GGA-PBEsol predicts that the lithium tantalum niobium oxide Li3TaNb2O9 in Cm has a mean distance from the Li site to its 12 nearest neighbours of 2.738 Å.